Calculated properties

Task: estimate the DFT (PBEsol) result for Al₃Cu₂Ru (P4/mmm, #123).
Answer: volume 13.0 Å³ per atom

Q: What does HISS give for ordered Fe₃Al₀.₅Ga₀.₅Si₂ (I4/mmm, #139)?
A: The volume is 10.2 Å³ per atom.

Task: estimate the SevenNet-l3i5 (machine-learned potential) result for In₃Ni₃Rh₃Sc₂Y (Imm2, #44).
Answer: volume 16.9 Å³ per atom

Q: What does HISS+SOC give for Hg3SeTe2 (I-4m2) (-1.5% uniaxial strain along [100])?
A: The volume is 32.1 Å³ per atom.